Calculated properties

trimethyl(pyrrolidino)silane adsorbed on dried amorphous SiO2, with strained, exposed Si and 1.4 free OH per nm², non-dissociative adsorption, θ = 0.69 nm⁻² by r2SCAN+rVV10 (remark: this method missed its lab check; one small patch, and a learned potential made the glass; the surface is metastable, as it has a lower form) -> adsorption energy (negative if bound) -1.91 eV
acetone adsorbed on amorphous HfO2 with 6.7 OH per nm², coverage 0.84 per nm², intact by ωB97M-V//r2SCAN+rVV10 (remark: not checked against measurements; one small patch, and a learned potential made the glass; a bond of the surface opens) -> adsorption energy (negative if bound) -1.08 eV
tricarbonyl(2,3-dimethylbutadiene)ruthenium adsorbed on hydroxylated α-Al2O3(0001), with 15.3 bridging OH per nm², non-dissociative adsorption, θ = 0.73 nm⁻² by rev-vdW-DF2//r2SCAN+rVV10 (remark: not checked against measurements) -> adsorption energy (negative if bound) -0.64 eV
BH3 adsorbed on Si(100)-(2×1), with one Cl on each dimer atom, coverage 0.85 per nm², intact by rev-vdW-DF2//r2SCAN+rVV10 (remark: not checked against measurements; counts from the monomer, though the vapour can be largely dimers; at best metastable, as a reacted form is lower in r2SCAN+rVV10) -> adsorption energy (negative if bound) -0.32 eV